Simulation summary

(100)-oriented BiAlO3 surface [Pcca] / r2SCAN / γ_surf: 0.60 J m⁻²
(100)-oriented Na2Ni3Ge5 surface [Ibam], spin-paired calculation / r²SCAN+rVV10 / γ_surf: 0.90 J m⁻²